Simulation summary

ωB97M-V//r²SCAN+rVV10 with a CCSD(T) cluster correction gives the reaction O-Zr(C5H5)(NMe2)2* + H2O + H2O → O-Zr(C5H5)(NMe2)(OH)* + HNMe2 + H2O (co-reactant's ligand exchange; following O-H* + ZrCp(NMe2)3 → O-Zr(C5H5)(NMe2)2* + HNMe2; the grafted Zr is bonded to one O of the surface) on α-cristobalite SiO2(101) terminated by 4.9 non-geminal single silanol groups per nm² (1.63 nm² cell) (remark: r2SCAN+rVV10 missed its lab check on barriers; a higher saddle may lie on the way) an activation barrier relative to the adsorbed state of 0.72 eV, an energy of the transition state above the separated reactants of -0.49 eV, a reverse reaction barrier relative to the adsorbed product state of 0.99 eV and an overall reaction barrier, maximum energy rise from any state to a subsequent state, including product desorption of 1.09 eV.

r²SCAN+rVV10 predicts that the reaction Si-H* + HfCp(OMe)3 → Si-Hf(C5H5)(OMe)2* + MeOH (HfCp(OMe)3 = (cyclopentadienyl)trimethoxohafnium) on Si(100)-2×1:H, with a single H on every dimer atom (1.18 nm² cell) (remark: this method missed its lab check on barriers) has an activation energy from the adsorbed state of 1.14 eV and a saddle-point energy relative to the isolated reactants of 0.59 eV.

rev-vdW-DF2//r²SCAN+rVV10 gives the reaction N-Si(SiCl3)Cl2* + NH3 → N-Si(SiCl3)Cl(NH2)* + HCl (co-reactant's ligand exchange; following N-H* + Si2Cl6 → N-Si(SiCl3)Cl2* + HCl; the grafted Si is bonded to one NH of the surface; SiCl3 = trichlorosilyl) on β-Si3N4(0001) with 6.0 NH2 and 6.0 NH per nm² (1.50 nm² cell) (remark: r2SCAN+rVV10 missed its lab check on barriers; the saddle may be that of another motion) an activation barrier relative to the adsorbed state of 0.64 eV, an energy of the transition state above the separated reactants of 0.15 eV, a reverse barrier from an intermediate of 0.41 eV and an overall reaction barrier, maximum energy rise from any state to a subsequent state, including product desorption of 0.89 eV.